Calculated properties

Crystal & Case & Theory & Remark & Result \\
\hline
TiN(111) fully covered by F atoms sitting where the next N layer would be & reaction MoOCl4 → MoCl4* + O* (in which further bonds part too), 0.93 nm² slab cell, gas phase at 10 Pa & transition-state theory on optB88-vdW//r²SCAN+rVV10 & r2SCAN+rVV10 missed its lab check on sticking probabilities; a structure isn't fully relaxed; includes a rearrangement of the surface; its electronic state is in doubt; other bonds change too; the path was followed in a higher electronic state; the saddle may be that of another motion & k$_{B}$ T² d ln k/dT for the reaction from the adsorbed state at 250 °C 0.36 eV; log10[k(250 °C)/s⁻¹] for the adsorbed precursor state reacting 9.2 \\
amorphous HfO2 with 6.7 OH per nm² & reaction O-H* + ZrCl4 → O-ZrCl3* + HCl at a full inhibitor layer of aniline (bound by aniline + OH* → C6H6N* + H2O; 4.2 per nm²), 1.19 nm² cell, gas at 10 Pa & transition-state theory on optB88-vdW//r²SCAN+rVV10 & not checked against measurements; one patch of a glass that a learned potential made; with estimated vibrations & k$_{B}$ T² d ln k/dT for the reaction from the adsorbed state at 250 °C 1.25 eV; log10[k(250 °C)/s⁻¹] for the adsorbed precursor state reacting 1.1; log10 of the back-reaction rate constant in s⁻¹ at 250 °C 1.3; log10 of the reactive sticking coefficient at 250 °C -11.0 \\
a-SiO$_{2}$ slab with 4.1 surface OH per nm² & reaction O-H* + AlHMe2 → O-AlHMe* + CH4 (AlHMe2 = hydridodimethylaluminium) at a full inhibitor layer of (dimethylamino)trimethylsilane (bound by SiMe3(NMe2) + H* → SiC3H9* + C2H7N; 2.8 per nm²), less one molecule per cell,, 1.45 nm² slab cell, gas phase at 10 Pa & transition-state theory on ωB97M-V//r²SCAN+rVV10 & not checked against measurements; one patch of a glass that a learned potential made; the slab has a lower form; with estimated vibrations & k$_{B}$ T² d ln k/dT for the reaction from the adsorbed state at 250 °C 0.71 eV; log10[k(250 °C)/s⁻¹] for the adsorbed precursor state reacting 6.3; log10 of the back-reaction rate constant in s⁻¹ at 250 °C -11.6; activation energy from the local Arrhenius slope for gaseous product desorption at 250 °C 0.10 eV; decadic logarithm of the rate constant for release of the gaseous product from the surface in s⁻¹ at 250 °C 11.9; log10 of the reactive sticking coefficient at 250 °C -3.6 \\